We ran DD-r²SCAN on a technetium dopant on a gallium site in monoclinic gallium oxide (4-fold O-coordinated Ga site, mean distance 1.84 Å, total magnetic moment 1 μB for q = +3 and 2 μB for q = +2, metastable configuration for q = +2) (remark: the host also self-traps holes; such barriers missed their lab check, and real ones can be far lower) and found that its classical barrier for hole capture at charge state +2 (configuration-coordinate diagram) is 0.03 eV and its Marcus barrier for hole capture in charge state +2 is 0.02 eV.
When a nitrogen-on-aluminum antisite defect in wurtzite aluminum nitride (net spin moment: 1 μB for charge +3, 0 μB for charge +2, metastable defect configuration for charge +2) is calculated with DD-r²SCAN (remark: such barriers missed their lab check, and real ones can be far lower), the classical barrier for hole capture at charge state +2 (configuration-coordinate diagram) is 0.01 eV and the Marcus barrier for hole capture in charge state +2 is 0.01 eV.
When a rhodium dopant on a silicon site in β-silicon nitride (net spin moment: 1 μB for charge -2, 0 μB for charge -3, metastable defect configuration for charge -2) is calculated with HSE (remark: one charge is never the lowest (negative U); the spin is unsure; a lower electronic state was found; the carrier changes its orbital on the way; one vibration describes it poorly; such barriers missed their lab check, and real ones can be far lower), the classical electron capture barrier at charge -2 from the configuration coordinate diagram is 0.00 eV, the activation barrier for capture of an electron at charge -2, Marcus model is 0.01 eV and the Marcus barrier for hole capture in charge state -3 is 1.42 eV.
When Pb on Hf's site in monoclinic HfO2 in P21/c (net spin 0 μB at charge 0 and 1 μB at charge -1) is calculated with r²SCAN (remark: one charge is never the lowest (negative U); the host also self-traps holes; such barriers missed their lab check, and real ones can be far lower), the classical barrier for hole capture at charge state -1 (configuration-coordinate diagram) is 0.69 eV and the Marcus barrier for hole capture in charge state -1 is 0.53 eV.
When Sb on N's site in wurtzite GaN in P63mc (net spin 1 μB at charge +1 and 0 μB at charge 0) is calculated with r²SCAN (remark: such barriers missed their lab check, and real ones can be far lower), the classical electron capture barrier at charge +1 from the configuration coordinate diagram is 0.87 eV, the activation barrier for capture of an electron at charge +1, Marcus model is 1.15 eV and the Marcus barrier for hole capture in charge state 0 is 0.01 eV.
We ran HSE on a vacancy of Zr in HfZrO4 in Pc (net spin 0 μB at charge -2 and 1 μB at charge -3, in a metastable form at charge -2) (remark: a lower electronic state was found; one charge is never the lowest (negative U); the host also self-traps holes; such barriers missed their lab check, and real ones can be far lower) and found that its classical barrier for hole capture at charge state -3 (configuration-coordinate diagram) is 0.16 eV.
We ran DD-r²SCAN on a pair made of the hydrogen interstitial and a carbon dopant on an oxygen site in low quartz (silica) (spin magnetic moments of 0 and 1 μB in charge states +1 and 0, respectively) (remark: such barriers missed their lab check, and real ones can be far lower) and found that its classical barrier for hole capture at charge state 0 (configuration-coordinate diagram) is 0.87 eV and its Marcus barrier for hole capture in charge state 0 is 0.72 eV.
We ran HSE on a germanium dopant on a zirconium site in baddeleyite (zirconia) (spin magnetic moments of 1 and 0 μB in charge states -1 and -2, respectively) (remark: one charge is never the lowest (negative U); the host also self-traps holes; such barriers missed their lab check, and real ones can be far lower) and found that its classical barrier for hole capture at charge state -2 (configuration-coordinate diagram) is 1.44 eV and its Marcus barrier for hole capture in charge state -2 is 1.22 eV.
We ran HISS on the hydrogen interstitial in disilicon dinitride oxide in Cmc21 (spin magnetic moments of 0 and 1 μB in charge states +1 and 0, respectively) (remark: a lower electronic state was found; one charge is never the lowest (negative U); the carrier changes its orbital on the way; one vibration describes it poorly; from an extrapolated curve; such barriers missed their lab check, and real ones can be far lower) and found that its classical electron capture barrier at charge +1 from the configuration coordinate diagram is 0.13 eV, its activation barrier for capture of an electron at charge +1, Marcus model is 0.19 eV and its Marcus barrier for hole capture in charge state 0 is 0.01 eV.
We ran r²SCAN on a pair made of a monovacancy and a substitutional carbon dopant in c-silicon (spin magnetic moments of 1 and 0 μB in charge states +1 and 0, respectively) (remark: the spin is unsure; may be a broken-symmetry spin state; the carrier changes its orbital on the way; from an extrapolated curve; such barriers missed their lab check, and real ones can be far lower) and found that its classical electron capture barrier at charge +1 from the configuration coordinate diagram is 0.85 eV.
When Mg on Zn's site next to a vacancy of O in InGaZnO4 in P2/m (with its cations ordered, on the O site with 3 In + 1 Zn neighbours at a mean 2.12 Å, net spin 1 μB at charge +1 and 0 μB at charge 0, in a metastable form at charge 0) is calculated with DD-r²SCAN (remark: one charge is never the lowest (negative U); the pair isn't bound at some charges; such barriers missed their lab check, and real ones can be far lower), the classical electron capture barrier at charge +1 from the configuration coordinate diagram is 0.00 eV, the activation barrier for capture of an electron at charge +1, Marcus model is 0.00 eV, the classical barrier for hole capture at charge state 0 (configuration-coordinate diagram) is 1.27 eV and the Marcus barrier for hole capture in charge state 0 is 1.36 eV.
When Rh on Si's site in 4H-SiC in P63mc (on the hexagonal site of Si, net spin 2 μB at charge -1 and 3 μB at charge -2) is calculated with HISS (remark: such barriers missed their lab check, and real ones can be far lower), the classical electron capture barrier at charge -1 from the configuration coordinate diagram is 0.14 eV and the activation barrier for capture of an electron at charge -1, Marcus model is 0.15 eV.
We ran DD-r²SCAN on a vacancy of O next to interstitial H in bixbyite In2O3 in Ia-3 (net spin 0 μB at charge +3 and 1 μB at charge +2) (remark: one charge is never the lowest (negative U); the pair isn't bound at some charges; from an extrapolated curve; such barriers missed their lab check, and real ones can be far lower) and found that its classical electron capture barrier at charge +3 from the configuration coordinate diagram is 0.03 eV and its activation barrier for capture of an electron at charge +3, Marcus model is 0.01 eV.